Simulation summary

ordered Cs0.5K0.5InSb4 in No. 3, temperature: 600, bands: hse06, carriers: electrons, doping: 19
functional: strained cells' levels (r2SCAN, without spin-orbit coupling)
electrons' deformation potential: 1.7 eV

YScZr2N4 in R-3m, spin-orbit: if heavy
functional: anisotropic Eliashberg theory in r2SCAN
superconducting temperature by anisotropic Eliashberg theory in r2SCAN, with any correction for spin-orbit coupling: 2.1 K